According to SCAN+rVV10, tetragonal ordered Mg₀.₂₅Hg₀.₅Zn₀.₂₅Se in I4̄2m has a harmonic mean of the directional hole effective masses of 0.162 m0 and an energy of mixing ΔE_mix (reference states: Hg₃ZnSe₄ and Mg₃ZnSe₄, both in space group I4̄2m) of 7.387 meV/atom.
According to PBEsol, triclinic NaScAsPO₇ in P1 (remark: doubtful) has a harmonic mean of the directional hole effective masses of 3.059 m0.
According to HISS, monoclinic Na₃LiNpO₅ in Cm (remark: doubtful) has a harmonic mean of the directional hole effective masses of 2.948 m0.
According to PBEsol, cubic Ca₃SbBr₃ in Pm3̄m has a harmonic mean of the directional hole effective masses of 0.305 m0, a G_VRH of 20.71 GPa, an E_Hill of 51.38 GPa, a C11 of 79.42 GPa, a C12 of 9.81 GPa and a C44 of 14.42 GPa.
At the PBEsol level, Ca2SCl2 in R-3m shows a harmonic mean of the directional hole effective masses of 0.975 m0.
According to r²SCAN+SOC, Tl2ZnSnSe4 in I-42m has a harmonic mean of the directional hole effective masses of 0.608 m0.
At the rVV10 level, monoclinic Y₂ScH₃I₆ in Cm shows a harmonic mean of the directional hole effective masses of 1.647 m0, a G_VRH of 16.25 GPa, an E_Hill of 41.22 GPa, a maximum phonon frequency at Γ (simulation cell) of 941.2 cm⁻¹, an energy of mixing ΔE_mix (reference states: ScHI₂ and YHI₂, both in space group R3m) of 6.354 meV/atom and a ν_H of 0.269.
According to LAK, orthorhombic ScIn₃Cr₂O₁₂ in Amm2 (remark: doubtful) has a harmonic mean of the directional hole effective masses of 1.469 m0.